Calculated properties

DD-RSH-CAM, as a correction to r2SCAN gives a (100) slab of orthorhombic InAl2N3 (Cmc21) an E_vac − E_CBM (DD-RSH-CAM) of 2.53 eV and a DD-RSH-CAM ionization energy (IE) of the lowest-energy facet of 6.64 eV. DD-RSH-CAM, as a correction to r2SCAN predicts that a (0001) slab of rhombohedral Mg2NCl (magnesium nitride chloride) (R-3m) has an E_vac − E_CBM (DD-RSH-CAM) of 2.48 eV and a DD-RSH-CAM ionization energy (IE) of the lowest-energy facet of 7.03 eV. DD-RSH-CAM, as a correction to r2SCAN+rVV10 gives a (101) slab of tetragonal Ag2GaBSe4 (I-4) (remark: from the mean of two faces 0.4 eV apart) an E_vac − E_CBM (DD-RSH-CAM) of 3.73 eV and a DD-RSH-CAM ionization energy (IE) of the lowest-energy facet of 6.08 eV. DD-RSH-CAM, as a correction to r2SCAN gives a (01-12) slab of alpha-gallium(III) phosphate (P3121) an E_vac − E_CBM (DD-RSH-CAM) of 1.68 eV and a DD-RSH-CAM ionization energy (IE) of the lowest-energy facet of 11.26 eV.